First-principles data

compound & symmetry & case & method & result \\
\hline
C$_8$Ta$_5$Zr$_3$ & C2/m, no. 12 & V$_{\mathrm{Ta}}^{0}$ defect (site 1 of 3), 48 atoms/cell & DFT-r2SCAN & average nearest-neighbor outward relaxation at the defect site 0.083 Å; maximum host-atom displacement 0.105 Å \\
Ag$_3$Ti$_2$ & P4/nmm, no. 129 & (100) slab, d$_{slab}$ = 5.0 Å & DFT-PBEsol & DOS within ~0.2 eV of E$_F$ 1.065 states/eV per atom; spin polarization near the Fermi level 0.85 %; maximum atom-resolved spin moment 1.056 μB \\